Calculated properties

Q: What does PET-MAD-S 1.6 (machine-learned potential) give for Nb₃CN₂ (space group P3̄m1) (-1.2% biaxial strain in the (0001) plane)?
A: The E_strained − E_unstrained is 2.492 meV atom⁻¹ and the mean in-plane normal stress in the tension-positive convention is -2.897 GPa.

Q: What does r2SCAN meta-GGA give for ordered In₀.₇₅Ga₀.₂₅Sb₀.₂₅P₀.₇₅ (space group R3m) (-1.5% biaxial strain in the (0001) plane, other dimensions held)?
A: The E_strained − E_unstrained is 5.873 meV atom⁻¹ and the mean in-plane normal stress in the tension-positive convention is -2.448 GPa.

Q: What does MACE-MPA-0 (machine-learned potential) give for Ti2GeSi3 (space group C222) (+2.4% uniaxial strain along [001], other dimensions held)?
A: The E_strained − E_unstrained is 6.731 meV atom⁻¹ and the σ (uniaxial, tension positive) is 6.112 GPa.

Q: What does PET-OMAD-S (machine-learned potential) give for ordered CsSn₀.₅Ge₀.₅I₃ (space group P4/m) (-3% uniaxial strain along [100])?
A: The E_strained − E_unstrained is 1.983 meV atom⁻¹ and the σ (uniaxial, tension positive) is -0.482 GPa.

Task: estimate the rigid-ion Morse (force field) result for Ba₂TiSnO₆ (space group Pmm2) (+1.5% uniaxial strain along [001], other dimensions held) (remark: doubtful).
Answer: E_strained − E_unstrained 2.194 meV atom⁻¹ and σ (uniaxial, tension positive) 3.413 GPa

Q: What does MACE-MPA-0 (machine-learned potential) give for Ge₂Sb₂S₅ (space group Cm) (-1% biaxial strain in the (001) plane)?
A: The E_strained − E_unstrained is 0.975 meV atom⁻¹ and the mean in-plane normal stress in the tension-positive convention is -0.617 GPa.

Q: What does DFT (PBEsol) give for ordered SrHf₀.₅Ti₀.₅O₃ (space group Pmm2) (-3% biaxial strain in the (001) plane)?
A: The E_strained − E_unstrained is 23.76 meV atom⁻¹ and the mean in-plane normal stress in the tension-positive convention is -8.929 GPa.

Task: estimate the DFT (PBEsol) result for ordered Mg₀.₅Zn₀.₅O (space group R3m) (-2.25% biaxial strain in the (10-10) plane, other dimensions held).
Answer: E_strained − E_unstrained 12.27 meV atom⁻¹ and mean in-plane normal stress in the tension-positive convention -7.384 GPa

Q: What does PET-OMat-S (machine-learned potential) give for Hf6CoNi3Si6 (space group Cm) (+1.5% biaxial strain in the (001) plane)?
A: The E_strained − E_unstrained is 6.425 meV atom⁻¹ and the mean in-plane normal stress in the tension-positive convention is 4.383 GPa.

Task: estimate the GFN1-xTB (tight binding) result for ordered Ge₀.₅Si₂.₅N₄ (space group Pm) (-0.8% biaxial strain in the (001) plane).
Answer: E_strained − E_unstrained 1.466 meV atom⁻¹ and mean in-plane normal stress in the tension-positive convention -2.582 GPa

Task: estimate the GFN1-xTB (tight binding) result for ordered AlP₀.₅As₀.₅ (space group P3m1) (+2.4% shear strain between [1-100] and [0001]).
Answer: E_strained − E_unstrained 1.023 meV atom⁻¹ and shear stress component 0.635 GPa

Q: What does DFT (PBEsol) give for ordered ZnSn₀.₅Si₀.₅O₃ (space group R3) (+2% biaxial strain in the (11-20) plane)?
A: The E_strained − E_unstrained is 8.043 meV atom⁻¹ and the mean in-plane normal stress in the tension-positive convention is 6.645 GPa.

Q: What does WC give for rhombohedral double perovskite Ba₂BiSbO₆ (+1.6% biaxial strain in the (10-10) plane)?
A: The E_strained − E_unstrained is 0.879 meV atom⁻¹ and the mean in-plane normal stress in the tension-positive convention is 1.607 GPa.

Task: estimate the GFN1-xTB (tight binding) result for a 2D form of WSSe (+1.5% biaxial strain in its plane).
Answer: E_strained − E_unstrained 5.443 meV atom⁻¹ and mean normal membrane stress (tension positive) 1.849 N/m

Task: estimate the DFT (PBE) result for ordered Mg₀.₅Cd₀.₅Se₀.₇₅Te₀.₂₅ (space group Cm) (+2.4% biaxial strain in the (001) plane).
Answer: E_strained − E_unstrained 5.431 meV atom⁻¹ and mean in-plane normal stress in the tension-positive convention 1.215 GPa

Task: estimate the rigid-ion Morse (force field) result for cubic perovskite barium zirconate (-1.2% uniaxial strain along [111]).
Answer: E_strained − E_unstrained 1.443 meV atom⁻¹ and σ (uniaxial, tension positive) -2.600 GPa

Task: estimate the Stillinger-Weber (force field) result for a sheet of W3S5Se (+2.25% uniaxial strain along a shortest lattice vector).
Answer: E_strained − E_unstrained 5.361 meV atom⁻¹ and 2D uniaxial stress σ (positive in tension) 2.618 N/m

Task: estimate the PET-MAD-S 1.6 (machine-learned potential) result for antimony pentoxide (space group P2₁/c) (+1.6% biaxial strain in the (100) plane, other dimensions held).
Answer: E_strained − E_unstrained 7.114 meV atom⁻¹ and mean in-plane normal stress in the tension-positive convention 5.989 GPa

Task: estimate the GFN1-xTB (tight binding) result for Ti₄CN₃ (space group Pm3̄m) (+1% uniaxial strain along [110], other dimensions held).
Answer: E_strained − E_unstrained 1.554 meV atom⁻¹ and σ (uniaxial, tension positive) 3.857 GPa

Task: estimate the PET-MAD-S 1.6 (machine-learned potential) result for WP2 (space group C2/m) (-1.5% uniaxial strain along [010]).
Answer: E_strained − E_unstrained 2.581 meV atom⁻¹ and σ (uniaxial, tension positive) -3.805 GPa

Q: What does DFT (PBE) give for GaAlN2 (space group P3m1) (+2% biaxial strain in the (0001) plane, other dimensions held) (remark: doubtful: it includes the strain energy of another functional's geometry)?
A: The E_strained − E_unstrained is 1.041 meV atom⁻¹.

Q: What does r²SCAN+rVV10 give for graphite (carbon) (space group P6₃/mmc) (+3.38% shear strain between [1-100] and [11-20])?
A: The E_strained − E_unstrained is 14.24 meV atom⁻¹ and the shear stress component is 15.44 GPa.

Q: What does MACE-MPA-0 (machine-learned potential) give for zirconia (space group P4₂/nmc) (-1% biaxial strain in the (001) plane)?
A: The E_strained − E_unstrained is 3.708 meV atom⁻¹ and the mean in-plane normal stress in the tension-positive convention is -5.105 GPa.

Q: What does PET-MAD-S 1.6 (machine-learned potential) give for ordered Zr₀.₂₅Ti₀.₇₅N (space group Cmmm) (+0.8% biaxial strain in the (001) plane)?
A: The E_strained − E_unstrained is 1.844 meV atom⁻¹ and the mean in-plane normal stress in the tension-positive convention is 3.646 GPa.

Task: estimate the CHGNet 0.3.0 (machine-learned potential) result for tantalum pentoxide (space group Pmmn) (-0.5% biaxial strain in the (001) plane).
Answer: E_strained − E_unstrained 1.071 meV atom⁻¹ and mean in-plane normal stress in the tension-positive convention -2.349 GPa

Task: estimate the DFT-LDA result for rock-salt sodium fluoride (+1% uniaxial strain along [110]).
Answer: E_strained − E_unstrained 0.295 meV atom⁻¹ and σ (uniaxial, tension positive) 0.830 GPa

Q: What does DFT (PBEsol) give for lanthanum dititanate pyrochlore (+3% biaxial strain in the (110) plane)?
A: The E_strained − E_unstrained is 22.43 meV atom⁻¹ and the mean in-plane normal stress in the tension-positive convention is 9.326 GPa.

Q: What does DFT (PBE) give for ordered Cd₀.₅Zn₀.₅O (space group P3m1) (-2.25% biaxial strain in the (0001) plane)?
A: The E_strained − E_unstrained is 6.593 meV atom⁻¹ and the mean in-plane normal stress in the tension-positive convention is -3.291 GPa.

Task: estimate the GFN1-xTB (tight binding) result for ordered WS₀.₂₅Se₁.₇₅ (space group Cm) (+1.5% uniaxial strain along [100]).
Answer: E_strained − E_unstrained 0.817 meV atom⁻¹ and σ (uniaxial, tension positive) 0.884 GPa

Task: estimate the rigid-ion Morse (force field) result for ordered Ba₀.₅Sr₀.₅ZrO₃ (space group P4/mmm) (+0.75% biaxial strain in the (001) plane).
Answer: E_strained − E_unstrained 2.146 meV atom⁻¹ and mean in-plane normal stress in the tension-positive convention 3.088 GPa

Q: What does PET-OMat-S (machine-learned potential) give for Cu₆GaPb (space group Pmm2) (-3% uniaxial strain along [100], other dimensions held)?
A: The E_strained − E_unstrained is 7.381 meV atom⁻¹ and the σ (uniaxial, tension positive) is -5.750 GPa.

Task: estimate the DFT (PBE) result for beta′-NbRu (+2.4% uniaxial strain along [110], other dimensions held) (remark: doubtful).
Answer: E_strained − E_unstrained 7.538 meV atom⁻¹